formula & space group & theory & result \\
\hline
tetragonal LaMoRuP$_2$ (lanthanum molybdenum ruthenium phosphide) & I$\bar{4}$m2 & r2SCAN & maximum ρλ over the transport axes 18.9 ×10⁻¹⁶ Ω m² \\
hexagonal intermetallic Sc$_6$MnIn$_2$ & P$\bar{6}$2m & r2SCAN & maximum ρλ over the transport axes 77.0 ×10⁻¹⁶ Ω m²; degree of transport spin polarisation -1 % \\
monoclinic intermetallic Ca$_4$IrAg & C2/c & r2SCAN & maximum ρλ over the transport axes 32.7 ×10⁻¹⁶ Ω m² \\
orthorhombic TbRuGe (terbium ruthenium germanide) & Pnma & r2SCAN & maximum ρλ over the transport axes 28.9 ×10⁻¹⁶ Ω m² \\
CrAu8Ga2 & C2/m & r2SCAN & maximum ρλ over the transport axes 18.8 ×10⁻¹⁶ Ω m²; degree of transport spin polarisation 0.0 % \\
monoclinic intermetallic La$_3$RhGa & C2/m & r2SCAN & maximum ρλ over the transport axes 27.3 ×10⁻¹⁶ Ω m² \\
orthorhombic intermetallic Mg$_3$Au$_4$In$_4$ & Immm & r2SCAN & maximum ρλ over the transport axes 13.5 ×10⁻¹⁶ Ω m² \\
RbPbMn2I8 & P-3 & r2SCAN+U+rVV10 & maximum ρλ over the transport axes 250 ×10⁻¹⁶ Ω m²; degree of transport spin polarisation 100 % \\
rhombohedral Ag$_6$IrF$_{12}$ (silver iridium fluoride) & R$\bar{3}$ & r2SCAN & maximum ρλ over the transport axes 151 ×10⁻¹⁶ Ω m²; degree of transport spin polarisation -100 % \\
rhombohedral intermetallic La$_2$FeCo & R3m & r2SCAN+rVV10 & maximum ρλ over the transport axes 28.8 ×10⁻¹⁶ Ω m²; degree of transport spin polarisation 43 % \\
orthorhombic intermetallic Y$_2$Pd$_5$Ga$_4$ & Fmmm & r2SCAN & maximum ρλ over the transport axes 22.2 ×10⁻¹⁶ Ω m² \\
hexagonal La$_2$Ni$_2$I (lanthanum nickel iodide) & P$\bar{6}$m2 & r2SCAN+rVV10 & maximum ρλ over the transport axes 56.4 ×10⁻¹⁶ Ω m² \\
orthorhombic intermetallic TiTaZn & Cmme & r2SCAN & maximum ρλ over the transport axes 22.0 ×10⁻¹⁶ Ω m² \\
tetragonal intermetallic VW$_2$Cr & P4/mmm & r2SCAN & maximum ρλ over the transport axes 9.24 ×10⁻¹⁶ Ω m² \\
tetragonal intermetallic La$_5$Au$_2$Bi & I4/mcm & r2SCAN & maximum ρλ over the transport axes 37.9 ×10⁻¹⁶ Ω m²; degree of transport spin polarisation -2 % \\
rhombohedral intermetallic Fe$_4$Rh & R$\bar{3}$m & r2SCAN & maximum ρλ over the transport axes 13.0 ×10⁻¹⁶ Ω m²; degree of transport spin polarisation 60 % \\
monoclinic Na$_3$MnCr$_2$Se$_6$ (sodium manganese chromium selenide) & C2/m & r2SCAN & maximum ρλ over the transport axes 185 ×10⁻¹⁶ Ω m²; degree of transport spin polarisation 100 % \\
tetragonal intermetallic Rh$_9$Ir$_2$Pt & P4/mmm & r2SCAN & maximum ρλ over the transport axes 5.46 ×10⁻¹⁶ Ω m² \\
hexagonal intermetallic ThCd$_2$ & P6/mmm & r2SCAN & maximum ρλ over the transport axes 23.6 ×10⁻¹⁶ Ω m² \\
tetragonal intermetallic Zr$_2$PtIn & P4/mmm & r2SCAN & maximum ρλ over the transport axes 14.9 ×10⁻¹⁶ Ω m² \\
monoclinic Zr$_3$TiN (zirconium titanium nitride) & C2/m & r2SCAN & maximum ρλ over the transport axes 47.5 ×10⁻¹⁶ Ω m² \\
orthorhombic Pd$_4$InSb (palladium indium antimonide) & Pnma & r2SCAN & maximum ρλ over the transport axes 28.3 ×10⁻¹⁶ Ω m² \\
Ni2PtSi2 & P4/mbm & r2SCAN & maximum ρλ over the transport axes 38.4 ×10⁻¹⁶ Ω m² \\
monoclinic NaAgMnTe$_3$ (sodium silver manganese telluride) & P2$_1$/m & r2SCAN+rVV10 & maximum ρλ over the transport axes 107 ×10⁻¹⁶ Ω m²; degree of transport spin polarisation 55 % \\
tetragonal intermetallic VWMn$_2$ & P4/mmm & r2SCAN & maximum ρλ over the transport axes 9.81 ×10⁻¹⁶ Ω m²; degree of transport spin polarisation 13 % \\
monoclinic Ti$_2$Se$_3$ (titanium selenide) & Cc & r2SCAN & maximum ρλ over the transport axes 303 ×10⁻¹⁶ Ω m² \\
Pd2Pt2Cu5 & P-1 & r2SCAN & maximum ρλ over the transport axes 17.5 ×10⁻¹⁶ Ω m² \\
monoclinic intermetallic Hf$_2$Zn$_2$Ga & C2/m & r2SCAN & maximum ρλ over the transport axes 27.7 ×10⁻¹⁶ Ω m² \\
trigonal Sr$_3$Fe$_2$NbO$_9$ (strontium iron niobium oxide) & P$\bar{3}$m1 & r2SCAN+U & maximum ρλ over the transport axes 131 ×10⁻¹⁶ Ω m²; degree of transport spin polarisation 100 % \\
tetragonal CrRhTiO$_6$ (chromium rhodium titanium oxide) & P4$_2$nm & r2SCAN+U & maximum ρλ over the transport axes 171 ×10⁻¹⁶ Ω m²; degree of transport spin polarisation 100 % \\
Hf2Rh2Au & P4/mbm & r2SCAN & maximum ρλ over the transport axes 23.5 ×10⁻¹⁶ Ω m² \\
rhombohedral Ni$_{15}$O$_{16}$ (nickel oxide) & R$\bar{3}$m & r2SCAN+U & maximum ρλ over the transport axes 79.6 ×10⁻¹⁶ Ω m²; degree of transport spin polarisation 100 % \\